Compound & Space group & Functional & Remark & ΔE$_{mix}$ vs. Cm Ta$_2$Mo$_2$S$_7$Se and Cm Nb$_2$Mo$_2$S$_7$Se [meV/atom] \\
\hline
Mo$_2$NbTaS$_7$Se & Cm, monoclinic & PET-OMAD-S (machine-learned potential) & doubtful: it includes the strain energy of another functional's geometry & 1.038 \\